DFT results

Task: estimate the PBEsol+SOC result for Nb4GeSn3 (space group P-43m).
Answer: DOS within ~0.2 eV of E_F 1.396 states/eV per atom

Q: What does optB88-vdW give for HfScAg8 (space group P4/m)?
A: The DOS within ~0.2 eV of E_F is 0.255 states/eV per atom.

Q: What does PBEsol give for Cd2Fe3Si (space group R-3m) (+2.4% biaxial strain in the (0001) plane, other dimensions held)?
A: The DOS within ~0.2 eV of E_F is 0.781 states/eV per atom, the spin polarisation in the vicinity of the Fermi level is -55.33 %, the largest local spin magnetic moment μ_spin is 2.115 μ_B and the average in-plane normal stress (+ tensile, − compressive) is 6.819 GPa.

Q: What does optB88-vdW give for BaVNiP2 (space group I-4m2) (biaxially strained by +1.6% in the (110) plane)?
A: The DOS within ~0.2 eV of E_F is 0.436 states/eV per atom, the spin polarisation in the vicinity of the Fermi level is 53.80 % and the largest local spin magnetic moment μ_spin is 0.973 μ_B.

Q: What does r2SCAN+SOC give for Ta3Ru4Cu (space group Pmmm) (+4.5% [001] uniaxial strain, lateral dimensions fixed)?
A: The DOS within ~0.2 eV of E_F is 0.292 states/eV per atom, the energy relative to the unstrained structure is 33.18 meV per atom and the uniaxial normal stress (compression negative) is 14.99 GPa.

Q: What does OFR2 give for Mn3Al (space group Fm-3m) (remark: not the ground state)?
A: The DOS within ~0.2 eV of E_F is 0.777 states/eV per atom, the mean Fermi speed is 1.924 10⁵ m/s, the spin polarisation in the vicinity of the Fermi level is -60.92 % and the largest local spin magnetic moment μ_spin is 1.595 μ_B.

Q: What does r2SCAN give for MoAl2 (space group Cmcm)?
A: The DOS within ~0.2 eV of E_F is 0.270 states/eV per atom.

Task: estimate the r2SCAN result for Si4C3Ge (space group P-43m) (-3% biaxial strain in the (001) plane) (remark: doubtful: the k-mesh, or the interpolation on it, may be too coarse).
Answer: DOS within ~0.2 eV of E_F 0.129 states/eV per atom

Task: estimate the HSE06 result for VGe (space group P213).
Answer: DOS within ~0.2 eV of E_F 0.317 states/eV per atom

Task: estimate the PBEsol result for TiNiCo5 (space group P4/mmm) (fixed TiNiPt5 cell) (remark: doubtful).
Answer: DOS within ~0.2 eV of E_F 1.621 states/eV per atom, spin polarisation in the vicinity of the Fermi level -82.81 % and largest local spin magnetic moment μ_spin 1.692 μ_B

Q: What does PBEsol give for TaNi5 (space group Cmmm)?
A: The DOS within ~0.2 eV of E_F is 0.803 states/eV per atom, the G_H is 101.5 GPa, the isotropic Young's modulus in the Voigt–Reuss–Hill (VRH) scheme is 266.5 GPa, the polycrystalline Poisson's ratio ν (Hill average) is 0.313, the longitudinal wave velocity of the polycrystalline aggregate is 5.687 km s⁻¹ and the transverse acoustic velocity v_T in polycrystalline form is 2.969 km s⁻¹.

Q: What does MS1 give for YHfIr2 (space group P4/mmm)?
A: The DOS within ~0.2 eV of E_F is 0.611 states/eV per atom and the mean Fermi speed is 3.752 10⁵ m/s.

Task: estimate the PBEsol result for Nb2Ni3Co (space group R-3m) (at p = 5 GPa).
Answer: DOS within ~0.2 eV of E_F 1.519 states/eV per atom

Task: estimate the r2SCAN result for Ni2In (space group Fd-3m).
Answer: DOS within ~0.2 eV of E_F 1.204 states/eV per atom, Drude plasma energy ħω_p averaged over directions 4.325 eV and direction-averaged resistivity scaling figure of merit (ρ_0λ) 7.830 10⁻¹⁶ Ω m²

Q: What does vdW-DF3-opt1 give for RhPt2Sn2 (space group P-3m1)?
A: The DOS within ~0.2 eV of E_F is 0.568 states/eV per atom.

Task: estimate the PBEsol result for Ti3C2N (space group P-3m1) (fixed Zr3C2N cell).
Answer: DOS within ~0.2 eV of E_F 0.305 states/eV per atom

Task: estimate the r2SCAN+rVV10 result for α-Sr2VO4 (space group I4/mmm) ((001) plane strained biaxially by +3%, remaining dimensions unchanged).
Answer: DOS within ~0.2 eV of E_F 0.423 states/eV per atom, spin polarisation in the vicinity of the Fermi level 99.86 % and largest local spin magnetic moment μ_spin 1.005 μ_B

Q: What does HSE12s give for W2CuCS2 (space group P3m1)?
A: The DOS within ~0.2 eV of E_F is 0.403 states/eV per atom.

Q: What does HSE06 give for CaCuF6 (space group R-3) (remark: doubtful: the average over energy may be far from the value at the Fermi level itself, and can even change the other way)?
A: The DOS within ~0.2 eV of E_F is 0.615 states/eV per atom.

Task: estimate the optB88-vdW result for YIn2Al (space group P4/mmm) (remark: doubtful).
Answer: DOS within ~0.2 eV of E_F 0.460 states/eV per atom and mean Fermi speed 6.527 10⁵ m/s

Q: What does HSE12 give for InGa3AsSb3 (space group R3m)?
A: The DOS within ~0.2 eV of E_F is 0.024 states/eV per atom.

Q: What does PBEsol give for Zr2Ni2Sn (space group Cmmm) ((010) plane strained biaxially by +1.5%, remaining dimensions unchanged)?
A: The DOS within ~0.2 eV of E_F is 0.662 states/eV per atom, the energy relative to the unstrained structure is 6.893 meV per atom and the average in-plane normal stress (+ tensile, − compressive) is 4.109 GPa.

Q: What does SCAN+rVV10 give for SnTe (space group Cmcm)?
A: The DOS within ~0.2 eV of E_F is 0.173 states/eV per atom and the mean Fermi speed is 6.311 10⁵ m/s.

Q: What does vdW-DF-cx give for HfPdAgZn (space group F-43m)?
A: The DOS within ~0.2 eV of E_F is 0.615 states/eV per atom and the mean Fermi speed is 4.724 10⁵ m/s.

Q: What does MS-B86bl give for Mo2CuC (space group P63/mmc) (fixed Nb2CuC cell)?
A: The DOS within ~0.2 eV of E_F is 0.551 states/eV per atom.

Q: What does HSE06 give for VHfCN (space group I-4m2)?
A: The DOS within ~0.2 eV of E_F is 0.311 states/eV per atom.

Q: What does r2SCAN give for SrNiZnAl2 (space group I4mm) (on the lattice of SrPtZnAl2)?
A: The DOS within ~0.2 eV of E_F is 0.592 states/eV per atom.

Task: estimate the PBEsol result for TiNbMo2O6 (space group R3).
Answer: DOS within ~0.2 eV of E_F 0.671 states/eV per atom, spin polarisation in the vicinity of the Fermi level -16.23 % and largest local spin magnetic moment μ_spin 0.338 μ_B

Task: estimate the SCAN+rVV10 result for MnAu2Ga (space group Fm-3m) (ε_[110] = +1.2%, uniaxial).
Answer: DOS within ~0.2 eV of E_F 0.356 states/eV per atom, mean Fermi speed 9.520 10⁵ m/s, spin polarisation in the vicinity of the Fermi level -20.30 % and largest local spin magnetic moment μ_spin 4.123 μ_B

Q: What does HSEsol+SOC give for Sc2Hf3N4 (space group P-3m1)?
A: The DOS within ~0.2 eV of E_F is 0.219 states/eV per atom.

Q: What does LDA give for Ga2In2AsSb3 (space group R3m)?
A: The DOS within ~0.2 eV of E_F is 0.077 states/eV per atom.

Task: estimate the AM05 result for SrLuPt2Ga2 (space group P-3m1).
Answer: DOS within ~0.2 eV of E_F 0.525 states/eV per atom